Simulation summary

| compound | functional | D(E) averaged from about 0.4 eV below to about 0.4 eV above E_F [states/eV per atom] |
|---|---|---|
| hexagonal niobium diboride | WC | 0.347 |